Computed values

formula	symmetry	system	functional	remark	result
m-O2Zr	-	Nb atom occupying a Zr lattice site next to an O vacancy (Nb_Zr–V_O), charge -2, spin 1/2, on the O site with 4 Zr at a mean 2.21 Å, about C1 symmetry, nucleus: O with 3 Zr at 2.04 to 2.17 Å, 3.55 Å from the atom with the most spin	DD-PBE0 on HSE06 geometries	-	isotropic ¹⁷O HFCC -6.89 MHz; ¹⁷O anisotropic hfi parameter (A∥ − a)/2 -2.88 MHz; atomic spin population (Voronoi partitioning) 0.027 electrons
β-Ga2O3	C2/m	Ti on Ga's site next to a vacancy of Ga, charge +1, spin 1/2, on the Ga site with 4 O at a mean 1.84 Å and the Ga site with 4 O at a mean 1.84 Å, about C2 symmetry, nucleus: O with 4 Ga at 1.88 to 2.09 Å, 2.79 Å from the atom with the most spin, mean of 2 alike	PBEsol on HSE06 geometries	the ground state is unsure; may be spin-contaminated	isotropic ¹⁷O HFCC -0.79 MHz; ¹⁷O anisotropic hfi parameter (A∥ − a)/2 -6.40 MHz; quadrupolar coupling constant χ of oxygen-17 -2.18 MHz; atomic spin population (Voronoi partitioning) 0.037 electrons
wurtzite ZnO	P63mc	Ag on Zn's site next to a vacancy of O, charge 0, spin 1/2, about Cs symmetry, nucleus: O with 4 Zn at 1.94 to 1.99 Å, 3.5 Å from the atom with the most spin, mean of 2 alike	hybrid DFT (HSE06)	this charge is never the stable one	isotropic ¹⁷O HFCC -13.6 MHz; ¹⁷O anisotropic hfi parameter (A∥ − a)/2 -4.51 MHz; quadrupolar coupling constant χ of oxygen-17 -0.84 MHz; η_EFG 0.43; atomic spin population (Voronoi partitioning) 0.028 electrons; s-orbital spin population in the atom's PAW sphere 0.002 electrons
monoclinic HfO2	P21/c, No. 14	Al atom occupying a Hf lattice site next to an Y atom occupying a Hf lattice site (Al_Hf–Y_Hf), charge -1, spin 1/2, about C1 symmetry, nucleus: O with 1 Al at 1.88 Å, 1 Hf at 2.14 Å and 1 Y at 2.53 Å, with the most spin	PBEsol on HSE06 geometries	this charge is never the stable one	isotropic ¹⁷O HFCC -37.3 MHz; ¹⁷O anisotropic hfi parameter (A∥ − a)/2 -71.5 MHz; quadrupolar coupling constant χ of oxygen-17 -7.33 MHz; atomic spin population (Voronoi partitioning) 0.469 electrons
HfSiO4	I41/amd	F on O's site next to La on Hf's site, charge -1, spin 1/2, about Cs symmetry, nucleus: O with 1 Si at 1.64 Å and 2 Hf at 2.12 to 2.17 Å, 2.88 Å from the atom with the most spin	PBEsol on HSE06 geometries	this charge is never the stable one	isotropic ¹⁷O HFCC -64.3 MHz; ¹⁷O anisotropic hfi parameter (A∥ − a)/2 -7.18 MHz; quadrupolar coupling constant χ of oxygen-17 -2.45 MHz; atomic spin population (Voronoi partitioning) 0.066 electrons
α-Al2O3	R-3c	interstitial Ru, charge +1, spin 1/2, about Ci symmetry, nucleus: O with 4 Al at 1.86 to 2.06 Å and 1 Ru at 2.23 Å, 2.23 Å from the atom with the most spin, mean of 2 alike	PBEsol on HSE06 geometries	-	isotropic ¹⁷O HFCC -107 MHz; ¹⁷O anisotropic hfi parameter (A∥ − a)/2 -17.6 MHz; atomic spin population (Voronoi partitioning) 0.114 electrons
HfZrO4	Pc	Co on Hf's site, polar orthorhombic phase, Hf and Zr in alternate (001) planes, charge -2, spin 3/2, about C1 symmetry, nucleus: O with 2 Zr at 1.98 to 2.08 Å and 1 Co at 2.13 Å, 2.13 Å from the atom with the most spin, mean of 2 alike	hybrid DFT (HSE06)	-	isotropic ¹⁷O HFCC -10.6 MHz; ¹⁷O anisotropic hfi parameter (A∥ − a)/2 -2.26 MHz; quadrupolar coupling constant χ of oxygen-17 1.37 MHz; η_EFG 0.87; atomic spin population (Voronoi partitioning) 0.032 electrons; s-orbital spin population in the atom's PAW sphere 0.004 electrons
tetragonal SrTiO3	I4/mcm	Na on Sr's site next to Sc on Ti's site, charge -1, spin 1/2, about C1 symmetry, nucleus: O with 2 Ti at 2.05 to 2.07 Å, 1 Na at 2.74 Å and 2 Sr at 2.74 to 2.81 Å, with the most spin	hybrid DFT (HSE06)	this charge is never the stable one; some of the distortion may be the host's own	isotropic ¹⁷O HFCC -42.4 MHz; ¹⁷O anisotropic hfi parameter (A∥ − a)/2 -109 MHz; quadrupolar coupling constant χ of oxygen-17 -12.5 MHz; η_EFG 0.23; atomic spin population (Voronoi partitioning) 0.722 electrons; s-orbital spin population in the atom's PAW sphere 0.011 electrons
hexagonal La2O3	P-3m1, No. 164	F atom occupying an O lattice site next to a Sr atom occupying a La lattice site (F_O–Sr_La), charge +1, spin 1/2, on the O site with 6 La at a mean 2.73 Å, about C1 symmetry, nucleus: O with 5 La at 2.79 to 2.83 Å, 1 Sr at 2.83 Å and 6 O at 2.98 to 3.19 Å, with the most spin	PBEsol on HSE06 geometries	a lower, rearranged state exists	isotropic ¹⁷O HFCC -15.0 MHz; ¹⁷O anisotropic hfi parameter (A∥ − a)/2 -64.5 MHz; quadrupolar coupling constant χ of oxygen-17 -7.79 MHz; atomic spin population (Voronoi partitioning) 0.469 electrons
cubic O3Y2	Ia-3, No. 206	Ge atom occupying an Y lattice site next to a N atom occupying an O lattice site (Ge_Y–N_O), charge +1, spin 1/2, on the Y site with 6 O at a mean 2.28 Å, about C1 symmetry, nucleus: O with 3 Y at 2.18 to 2.22 Å, 2.75 Å from the atom with the most spin	r²SCAN on HSE06 geometries	in a test radical the isotropic part was over 25% off the all-electron value	isotropic ¹⁷O HFCC -22.5 MHz; ¹⁷O anisotropic hfi parameter (A∥ − a)/2 -13.9 MHz
rock-salt MgO	-	Re atom occupying a Mg lattice site (Re_Mg), charge +3, spin 1, about D4h symmetry, nucleus: O with 1 Re at 1.95 Å and 5 Mg at 2.18 to 2.34 Å, 1.95 Å from the atom with the most spin, mean of 4 alike	PBEsol on HSE06 geometries	-	isotropic ¹⁷O HFCC -0.46 MHz; ¹⁷O anisotropic hfi parameter (A∥ − a)/2 -6.48 MHz; quadrupolar coupling constant χ of oxygen-17 2.36 MHz; atomic spin population (Voronoi partitioning) 0.078 electrons
α-quartz GeO2	P3121, No. 152	Y atom occupying a Ge lattice site next to an O vacancy (Y_Ge–V_O), charge 0, spin 1/2, about C1 symmetry, nucleus: O with 2 Ge at 1.76 to 1.78 Å, 2.57 Å from the atom with the most spin	hybrid DFT (HSE06)	this charge is never the stable one	isotropic ¹⁷O HFCC -103 MHz; ¹⁷O anisotropic hfi parameter (A∥ − a)/2 -10.3 MHz; quadrupolar coupling constant χ of oxygen-17 -6.88 MHz; η_EFG 0.88; atomic spin population (Voronoi partitioning) 0.085 electrons; s-orbital spin population in the atom's PAW sphere 0.012 electrons
ZrSiO4	I41/amd	Al on Si's site next to P on Si's site, charge +1, spin 1/2, about Cs symmetry, nucleus: O with 1 Si at 1.63 Å and 2 Zr at 2.12 to 2.31 Å, 2.79 Å from the atom with the most spin, mean of 2 alike	r²SCAN on HSE06 geometries	in a test radical the isotropic part was over 25% off the all-electron value	isotropic ¹⁷O HFCC -6.76 MHz; ¹⁷O anisotropic hfi parameter (A∥ − a)/2 -7.38 MHz
rutile TiO2	P42/mnm	Ir on Ti's site, charge 0, spin 1/2, about C2h symmetry, nucleus: O with 1 Ir at 1.96 Å and 2 Ti at 1.97 to 1.98 Å, 1.96 Å from the atom with the most spin, mean of 2 alike	PBEsol on HSE06 geometries	-	isotropic ¹⁷O HFCC -0.91 MHz; ¹⁷O anisotropic hfi parameter (A∥ − a)/2 -12.0 MHz; quadrupolar coupling constant χ of oxygen-17 -4.07 MHz; atomic spin population (Voronoi partitioning) 0.082 electrons
α-quartz O2Si	-	S atom occupying an O lattice site next to a Si vacancy (S_O–V_Si), charge -1, spin 1/2, about C1 symmetry, nucleus: O with 1 S at 1.63 Å and 1 Si at 1.65 Å, 1.63 Å from the atom with the most spin	hybrid DFT (HSE06)	this charge is never the stable one	isotropic ¹⁷O HFCC -3.88 MHz; ¹⁷O anisotropic hfi parameter (A∥ − a)/2 -12.9 MHz; quadrupolar coupling constant χ of oxygen-17 -10.0 MHz; η_EFG 0.30; atomic spin population (Voronoi partitioning) 0.067 electrons; s-orbital spin population in the atom's PAW sphere 0.001 electrons